Task: estimate the PBEsol result for orthorhombic Nb2MoO8 in Cmm2.
Answer: effective mass of electrons 1.24 m0

Task: estimate the TM result for tetragonal Ni2Cu2Al3 in I4mm (+1.2% biaxial strain in the (001) plane).
Answer: density of states N(E) averaged over approximately E_F ± 0.2 eV 0.343 states/eV per atom